r2SCAN gives Sr₂Au₄Ge₃Si (P-4m2, #115) a worst-axis resistivity scaling figure of merit ρ_0 × λ of 23.3 ×10⁻¹⁶ Ω m².
r2SCAN gives BaSrSi₄ (C222₁, #20) a worst-axis resistivity scaling figure of merit ρ_0 × λ of 805 ×10⁻¹⁶ Ω m².
r2SCAN predicts that TiFeAs (Pnma, #62) has a worst-axis resistivity scaling figure of merit ρ_0 × λ of 31.7 ×10⁻¹⁶ Ω m².
r2SCAN gives LaIn₂Ga (P4/mmm, #123) a worst-axis resistivity scaling figure of merit ρ_0 × λ of 15.8 ×10⁻¹⁶ Ω m².
r2SCAN gives V₂Mo₄Al₃C₃ (C2/c, #15) a worst-axis resistivity scaling figure of merit ρ_0 × λ of 27.5 ×10⁻¹⁶ Ω m².
r2SCAN predicts that Y₂Cu₂Se (R-3m, #166) has a worst-axis resistivity scaling figure of merit ρ_0 × λ of 31.3 ×10⁻¹⁶ Ω m².
r2SCAN gives Sc₂HfRh₄Zn (R-3m, #166) a worst-axis resistivity scaling figure of merit ρ_0 × λ of 28.6 ×10⁻¹⁶ Ω m².
r2SCAN predicts that SrLaAu₂ (P4/mmm, #123) has a worst-axis resistivity scaling figure of merit ρ_0 × λ of 14.0 ×10⁻¹⁶ Ω m².
r2SCAN gives Ti₄Nb₄Al (Fmmm, #69) a worst-axis resistivity scaling figure of merit ρ_0 × λ of 31.1 ×10⁻¹⁶ Ω m².
r2SCAN gives SmNiGe₂ (Cmcm, #63) a worst-axis resistivity scaling figure of merit ρ_0 × λ of 23.8 ×10⁻¹⁶ Ω m².
r2SCAN gives MnPd₄Bi (C2/m, #12) a worst-axis resistivity scaling figure of merit ρ_0 × λ of 18.5 ×10⁻¹⁶ Ω m².
r2SCAN gives Pt₇GaGe₂Bi₂ (I4/mmm, #139) a worst-axis resistivity scaling figure of merit ρ_0 × λ of 30.1 ×10⁻¹⁶ Ω m².
r2SCAN predicts that LaZnGa (P6₃/mmc, #194) has a worst-axis resistivity scaling figure of merit ρ_0 × λ of 38.9 ×10⁻¹⁶ Ω m².
r2SCAN predicts that Y₂AlSe (Cmcm, #63) has a worst-axis resistivity scaling figure of merit ρ_0 × λ of 41.0 ×10⁻¹⁶ Ω m².
r2SCAN predicts that Ti₄InC₂ (R-3m, #166) has a worst-axis resistivity scaling figure of merit ρ_0 × λ of 37.1 ×10⁻¹⁶ Ω m².
r2SCAN gives BaAu₄As₃ (P4/mmm, #123) a worst-axis resistivity scaling figure of merit ρ_0 × λ of 29.1 ×10⁻¹⁶ Ω m².
r2SCAN+rVV10 predicts that La4Bi2O (I4/mmm) has a worst-axis resistivity scaling figure of merit ρ_0 × λ of 38.0 ×10⁻¹⁶ Ω m².
r2SCAN predicts that URh2Ge2 (P4/nmm) has a worst-axis resistivity scaling figure of merit ρ_0 × λ of 41.0 ×10⁻¹⁶ Ω m².
r2SCAN gives ScCu₂Zn₄ (I4/mmm, #139) a worst-axis resistivity scaling figure of merit ρ_0 × λ of 13.5 ×10⁻¹⁶ Ω m².
r2SCAN gives Zr2MnPt (P4/mmm) a worst-axis resistivity scaling figure of merit ρ_0 × λ of 46.5 ×10⁻¹⁶ Ω m².
r2SCAN predicts that W₃Cr₃B₄ (Amm2, #38) has a worst-axis resistivity scaling figure of merit ρ_0 × λ of 21.1 ×10⁻¹⁶ Ω m².
r2SCAN predicts that Y₂PdS (Cmcm, #63) has a worst-axis resistivity scaling figure of merit ρ_0 × λ of 63.6 ×10⁻¹⁶ Ω m².
r2SCAN gives DyNi2Si2 (I4/mmm) a worst-axis resistivity scaling figure of merit ρ_0 × λ of 11.7 ×10⁻¹⁶ Ω m².
r2SCAN gives Ta₅Nb₄Mo (P4/mmm, #123) a worst-axis resistivity scaling figure of merit ρ_0 × λ of 8.01 ×10⁻¹⁶ Ω m².
r2SCAN gives Y2PdZn5 (Cmcm) a worst-axis resistivity scaling figure of merit ρ_0 × λ of 35.8 ×10⁻¹⁶ Ω m².
r2SCAN predicts that ThCu2 (P6/mmm) has a worst-axis resistivity scaling figure of merit ρ_0 × λ of 18.2 ×10⁻¹⁶ Ω m².
r2SCAN gives FeNi2Cu (P4/mmm) a worst-axis resistivity scaling figure of merit ρ_0 × λ of 10.8 ×10⁻¹⁶ Ω m² and a charge-current spin polarization P_j of 39 %.
r2SCAN predicts that ScCo₂CP (Cmcm, #63) has a worst-axis resistivity scaling figure of merit ρ_0 × λ of 16.0 ×10⁻¹⁶ Ω m² and a charge-current spin polarization P_j of 3 %.
r2SCAN predicts that Ni₃Zn₂Al (P-3m1, #164) has a worst-axis resistivity scaling figure of merit ρ_0 × λ of 7.69 ×10⁻¹⁶ Ω m².
r2SCAN predicts that ZrTi₇Co₅ (Imm2, #44) has a worst-axis resistivity scaling figure of merit ρ_0 × λ of 35.5 ×10⁻¹⁶ Ω m².
r2SCAN predicts that Ir5In2B4 (Cm) has a worst-axis resistivity scaling figure of merit ρ_0 × λ of 40.8 ×10⁻¹⁶ Ω m².
r2SCAN predicts that Na2Ni2TiS4 (C2/m) has a worst-axis resistivity scaling figure of merit ρ_0 × λ of 146 ×10⁻¹⁶ Ω m² and a charge-current spin polarization P_j of -30 %.